Simulation summary

Calculations on Ba2OTe (P4/nmm) with r2SCAN+rVV10 with independent particles and HSE06's gap, at long wavelengths yield a long-wave birefringence by independent particles of 0.053 and a long-wave refractive index by independent particles of 2.21.
With r2SCAN+rVV10, we obtain for orthorhombic B3HfNb (#63) a share of sunlight that a flat surface absorbs of 44 %, a plasmonic quality −ε1/ε2 at 633 nm of 0.00, a reflectance at 633 nm of 52 % and a contrast of the reflectance between polarisations at 633 nm of 6 points.
With r2SCAN+rVV10 with independent particles and HSE06's gap, where absorption reaches 1 per μm, we obtain for triclinic F6SSiSn2 (#1) (remark: by direct transitions alone, 0.20 eV above the indirect gap) a photon energy at which absorption reaches 1 per μm of 3.65 eV.
Calculations on PrBiO3 (Pnma) with HSE06 (remark: 4f levels left out) yield a theoretical band gap of 2.26 eV.